hcp titanium, Pt-vacancy complex (Vac_Ti–Pt_Ti), ground-state configuration along the migration path by RPBE => m_loc (solute) 0.0 μB, difference in total spin moment between the defective and perfect supercells, M(defect) − M(perfect) 0.0 μB